Calculated properties

crystal  system  method  remark  standard deviation of the whole ESR pattern from In, Ga and H hyperfine splittings [mT]  standard deviation of the whole ESR pattern from In, Ga and H hyperfine splittings (without the nucleus that adds most) [mT]  participation ratio of the spin (as a share of a cell of about 170 atoms)
low-density a-InGaZnO4 (ρ = 5.53 g/cm³)  O vacancy holding one H (charge 0; as H on metal; the missing O was bonded to 2 In, 1 Ga and 1 Zn; nearest metals Zn at 1.6 Å, In at 2.1 Å, In at 2.7 Å, Ga at 3.2 Å and Zn at 3.5 Å)  LAK on r2SCAN geometries  not checked against measurements; a learned potential made the glass; this form is never the stable one in HSE06  549.1  28.6  0.035